Pb2CdS2Se (P3m1); rev-vdW-DF2; average electron effective mass: 0.16 m₀
Mg2KInS4 (I-42m, No. 121); LDA; average electron effective mass: 0.27 m₀
Ca2Zn3SSe4 (R3m, No. 160); LDA; average electron effective mass: 0.16 m₀
CuZn2AlTe4 (I-42m, No. 121); PBEsol; average electron effective mass: 0.09 m₀
Si2SeS3 (C2, No. 5); PBEsol; average electron effective mass: 0.48 m₀
CuGa3P2Te2 (P-4m2, No. 115); r²SCAN (remark: doubtful); average electron effective mass: 0.16 m₀
SrPb2Te3 (P-3m1, No. 164); HSE06; average electron effective mass: 0.19 m₀
Rb2HfCl4Br2 (I4/mmm, No. 139); AM05 (remark: doubtful); average electron effective mass: 1.54 m₀